Calculated properties

Q: What does GGA-PBE give for GaAl3N4 (space group P-43m)?
A: The a is 4.439 Å, the calculated density is 3.925 g/cm³ and the average distance from each atom to its closest neighbor is 1.915 Å.